Calculated properties

At the rSCAN level, FePdMn2N (P4/mmm) shows a net magnetization of 2.11 μB per atom. According to MS-B86bl, α-Fe2O3 has a net magnetization of 1.99 μB per atom. When Fe2O3 (R-3c) is measured, the saturation moment per atom is 0.002 μB (α (hematite), in a saturating field, along perpendicular to [111], weak ferromagnetic moment of canted antiferromagnet). According to r²SCAN, Ag2MnSiS4 (I-42m) (spins 120° spiral) has a net magnetization of 0.00 μB per atom. At the r²SCAN level, CrP (I4_1md) (on the lattice of VP) shows a net magnetization of 0.59 μB per atom.